Simulation summary

compound & space group & functional & remark & result \\
\hline
Fe$_{3}$Co$_{2}$ & Fmmm, orthorhombic & EAM (force field) & without LO-TO splitting & maximum zone-center phonon frequency (no LO-TO splitting) 308 cm⁻¹ \\
Cd$_{4}$S$_{3}$Se & Cm, monoclinic & PBE & - & a 15.62 Å; b lattice parameter 4.234 Å; lattice parameter c 7.332 Å; ρ$_{calc}$ 4.843 g/cm^3; mean NN distance 2.576 Å; lattice angle β of the conventional cell 118.0 degrees \\